Computed values

We ran PBEsol on Zn7SSe6 (Imm2) (+1.2% uniaxial strain parallel to [100]) and found that its d_max from S to its first coordination shell is 2.369 Å and its average lateral strain is -0.359 %.
When W2MoS9 (Cmmm) (at 1.5 GPa) is calculated with PBE, the d_max from S to its first coordination shell is 2.350 Å and the volume change is -2.078 %.
We ran rev-vdW-DF2 on Ge8SSe7 (Cm) (+2.4% isotropic strain within the (001) plane) and found that its d_max from S to its first coordination shell is 2.505 Å and its strain perpendicular to the (001) plane is -0.963 %.
When W3NbS2Se6 (Cm) (+0.8% isotropic strain within the (001) plane) is calculated with PBE+D3(BJ), the d_max from S to its first coordination shell is 2.453 Å and the strain perpendicular to the (001) plane is -0.304 %.
When Ge4S2SeTe (Pm) (+2% isotropic strain within the (001) plane) is calculated with rev-vdW-DF2, the d_max from S to its first coordination shell is 2.525 Å and the strain perpendicular to the (001) plane is -1.308 %.
When orthorhombic GeS (Pnma) is calculated with rev-vdW-DF2, the d_max from S to its first coordination shell is 2.455 Å.
When In2S2Se (Cc) (-4.5% isotropic strain within the (001) plane) is calculated with PBEsol, the d_max from S to its first coordination shell is 2.738 Å and the strain perpendicular to the (001) plane is 4.609 %.
We ran r²SCAN on Pb5SSe4 (Immm) and found that its d_max from S to its first coordination shell is 3.071 Å.